Simulation summary

B3LYP-D4/C-PCM predicts that the third transition state in the aqueous cleavage of the Si-O bond of Si(OPO(OH)2)(OSiH3)2-OSiH3 (a cluster model of SiO2) by HF (3 further explicit waters, etchant at 1 mol/L, associative path; at this point: Si-O breaks) has a length of the Si–O bond to the leaving group of 2.187 Å and an absolute value of the imaginary frequency of 81 cm-1. B3LYP-D4/C-PCM gives the first intermediate in the aqueous cleavage of the Si-O bond of Si(OSiH3)2(OH)-OSiH3 (a cluster model of SiO2) by water (helped by NH4⁺) (3 further explicit waters, etchant at 1 mol/L, associative path; at this point: adduct) a length of the Si–O bond to the leaving group of 1.819 Å. B3LYP-D4/C-PCM gives the fourth transition state in the aqueous cleavage of the Si-O bond of SiF3-OSi(NH2)3 (a cluster model of silicon oxynitride) by HF (3 further explicit waters, etchant at 1 mol/L, associative path; at this point: H transfer) a length of the Si–O bond to the leaving group of 1.890 Å and an absolute value of the imaginary frequency of 406 cm-1. B3LYP-D4/C-PCM predicts that the second transition state in the aqueous cleavage of the Si-O bond of Si(OH)3-OH by H2PO4⁻ (3 further explicit waters, etchant at 1 mol/L, associative path; at this point: Si-O breaks) has a length of the Si–O bond to the leaving group of 2.218 Å and an absolute value of the imaginary frequency of 103 cm-1.